First-principles data

PET-OMat-S (machine-learned potential) predicts that GaCoZr4 [P4/mcc] has a lowest optical phonon at the zone centre (negative if imaginary) of 81.89 cm⁻¹.
EV93 predicts that neutral interstitial cobalt in CoMg [Fd-3m] (calculated in a cell of 24 atoms) has a density of states within about 0.4 eV of the Fermi level of 0.957 states/eV per atom, a spin polarisation near the Fermi level of -55.92 %, a net spin moment of the cell of 16.12 μB and a largest spin moment on one atom of 1.670 μB.